Calculated properties

Compound, Space group, Case, Functional, Remark, Result
rock-salt SnSe, Fm-3m, "Nb substituting for Sn, 1 in 16", DFT (PBEsol), doubtful, substitution energy 1.2 eV
nickel, -, "W_Ni center, 1 in 27", PBEsol+SOC, doubtful, density of states within about 0.4 eV of the Fermi level 1.477 states/eV per atom; net spin moment of the cell 11.43 μB
hexagonal TiMoCN, No. 186, "neutral V_N center, 32-atom cell, from the pure elements", HSE06 hybrid DFT, doubtful: it includes the strain energy of another functional's geometry, formation energy 1.8 eV
cubic Co3In7 intermetallic, No. 229, -, r²SCAN+rVV10, -, density of states within about 0.4 eV of the Fermi level 0.544 states/eV per atom; spin polarisation near the Fermi level -59.02 %; largest spin moment on one atom 1.294 μB